Calculated properties

Zr on Mo's site beside a vacancy of S in free-standing monolayer 2H-MoS2 was studied in r2SCAN+rVV10 (remark: not checked against measurements), where its Eb (neutral defects, positive if bound) equals 0.34 eV.